Calculated properties

the reaction CH3CH2I* → CH2CH2I* + H* on Ir(111) precovered with 2.9 CH2CHCH2 per nm², 1.03 nm² cell / harmonic transition-state theory on rev-vdW-DF2 (remark: this method missed its lab check on clean surfaces' barriers; the layer rearranges into a higher form than its reference, and a lower one may exist; any barrier to entering the layer is left out; further bonds break past the saddle) / log10 of the reactive sticking probability at 300 °C, assuming no blocking by the layer 0.0
the reaction HI* → H* + I* on Ru(0001) precovered with 2.9 tmm per nm², 1.02 nm² cell, tmm: trimethylenemethane / harmonic transition-state theory on optB88-vdW//rev-vdW-DF2 (remark: the same calculation in rev-vdW-DF2 missed its lab check on clean surfaces' barriers; any barrier to entering the layer is left out) / log10 of the reactive sticking probability at 300 °C, assuming no blocking by the layer -3.2
reaction HCHO* → CH2* + O* on Mo(110) with 1.1 toluene per nm² preadsorbed, supercell area of 1.75 nm² / harmonic transition-state theory on r2SCAN+rVV10//rev-vdW-DF2 (remark: the same calculation in rev-vdW-DF2 missed its lab check on clean surfaces' barriers; any barrier to entering the layer is left out) / log10 of the reactive sticking probability at 300 °C, assuming no blocking by the layer 0.0
dissociation of adsorbed (CH3)3CNH2 to adsorbed CH3C(CH2)(CH3)NH2 and H on Rh(111) with 1.9 preadsorbed acetylacetonate ligands per nm², 1.57 nm² cell, acac: acetylacetonate / harmonic transition-state theory on optB88-vdW//rev-vdW-DF2 (remark: the same calculation in rev-vdW-DF2 missed its lab check on clean surfaces' barriers; any barrier to entering the layer is left out; may be too fast, as any rise to the separated fragments isn't counted) / log10 of the reactive sticking probability at 300 °C, assuming no blocking by the layer 0.0